Simulation summary

Within WC, the (1 0 1) surface of dinickel boride in I4/mcm, No. 140 (film thickness 8.1 Å) (remark: doubtful: it includes the strain energy of another functional's geometry) is found to have a surface energy of 2.62 J/m².
When Y2O3 (cubic, Ia-3) is measured, the mean surface energy is 1.66 J/m² (surface enthalpy). The (0001) surface of A-type yttrium sesquioxide (film thickness 11.8 Å) was studied in DFT (LDA), where its surface energy equals 1.12 J/m².
Measurements on the (110) surface of ZnTe (F-43m) find a surface energy of 0.56 J/m² ((110) face, fracture energy, fracture experiments). The (1 1 0) surface of zincblende zinc telluride (film thickness 19.3 Å) was studied in PET-MAD-S 1.6 (machine-learned potential), where its surface energy equals 0.35 J/m².
Within DFT (PBEsol), the (11-20) surface of w-boron nitride in P63mc, No. 186 (film thickness 6.4 Å) is found to have a surface energy of 2.59 J/m².